RPBE on rescaled r2SCAN geometries gives an isolated [100] wire in vacuum, 1.73 nm in diameter, of scandium trialuminide (Al₃Sc) (space group Pm3̄m, No. 221) (Al₄₂Sc₁₄ per period, 56 atoms in total) (remark: not checked against measurements) an energy per atom relative to the bulk crystal at 0 K of 0.352 eV per atom and an effective surface energy γ_eff at 0 K (excess energy per nominal area) of 1.39 J/m^2.